DFT results

At the LDA level, Al8C3SiGe2 in Cm (remark: doubtful: the cell and its end members may not have kept one structure) shows a ΔE_mix vs. Cm Al₈C₃Si₃ and Cm Al₈C₃Ge₃ of -2.350 meV per atom.